| crystal | theory | remark | forward activation barrier from the adsorbed reactant [eV] | transition-state energy relative to the gas-phase reactant [eV] |
|---|---|---|---|---|
| formation of SiH<sub>2</sub>N(CH<sub>3</sub>)<sub>2</sub>* and an adsorbed hydrogen atom from SiH<sub>3</sub>N(CH<sub>3</sub>)<sub>2</sub>* on silicon-terminated C49-type TiSi<sub>2</sub>(021) (Miller indices for a < c < b) | rev-vdW-DF2 | this method missed its lab check; the surface itself rearranges | 0.08 | -1.21 |
| dissociation of adsorbed Rh(CH<sub>2</sub>CHCH<sub>2</sub>)<sub>3</sub> into adsorbed Rh(CH<sub>2</sub>CHCH<sub>2</sub>)<sub>2</sub>(CH<sub>2</sub>CHCH) and H on Rh(211) | rev-vdW-DF2 | this method missed its lab check; it probably has a faster way to split | 0.48 | -3.81 |